Calculated properties

1. vacancy-compensated Sc-doped Pca2₁ ZrO2, Sc on 6.25% of cation sites and vacancies on 1.56% of O sites, (111) epitaxial film, -2% biaxial strain, alloy modeled by one Zr30Sc2O63 SQS: DFT (PBEsol) (remark: not checked against measurements) lattice constant a 5.198 Å, lattice constant b 5.011 Å, lattice constant c 5.059 Å
2. GaN in the layered hexagonal phase constrained flat, with anion-site O at 12.5% and compensating cation vacancies at 4.17% of cation sites, no external stress, supercell composition Ga46N42O6: r2SCAN+rVV10 (remark: not checked against measurements) lattice constant a 3.304 Å, lattice constant c 4.648 Å